DFT results

1. reaction CH₂=CF(g) + e⁻ → C₂HF⁺(g) + H⁻(g) + e⁻, parent molecule: 1-fluorovinyl radical: ωB97M-V//ωB97X-D3(BJ) (remark: not checked against measurements) thermodynamic energy threshold E_thr at 0 K 12.38 eV